Calculated properties

We ran r²SCAN + T-matrix and Boltzmann transport on Sn on Zr's site in monoclinic ZrO2 (P21/c) (neutral, 1e20 defects/cm³, averaged over directions) (remark: this method missed its lab check; the host's anharmonic force constants fit less well than usual) and found that its lattice thermal conductivity at room temperature with a boundary scattering length of 20 nm is 4.94 W/(m K), its lattice thermal conductivity at room temperature with a boundary scattering length of 100 nm is 7.07 W/(m K) and its lattice thermal conductivity at room temperature with a boundary scattering length of 1000 nm is 9.12 W/(m K).